{"formula": "Pd₂Au₂Zn", "sg": "I4/mmm", "xc": "PET-OMAD-S (machine-learned potential)", "remark": "without LO-TO splitting", "highest phonon wavenumber at q = 0 (without LO–TO splitting) [1/cm]": 219}
{"formula": "Fr2K2OCl2", "sg": "I4/mmm", "xc": "PBEsol", "max. Γ phonon freq. (computed cell) [1/cm]": 264.1}
{"formula": "Hf₂In₂N", "sg": "R3̄m", "xc": "r²SCAN", "V/N [A^3/atom]": 19}
{"formula": "Au2Cu3", "sg": "I4/mmm", "xc": "HSE06", "lowest zone-center optical phonon frequency (negative if imaginary) [1/cm]": 78.36}